Computed values

r²SCAN gives Ca5Zn4Al (P4/mmm) a plasma energy ħω_p of 5.64 eV, a root-mean-square Fermi velocity of 7.14 ×10⁵ m/s, a product of electrical resistivity ρ and carrier mean free path λ of 11.7 ×10⁻¹⁶ Ω m², a minimum plasma frequency of 5.27 eV, a Drude plasma energy (maximum over directions) of 5.81 eV and a ρλ product along the best axis of 11.0 ×10⁻¹⁶ Ω m².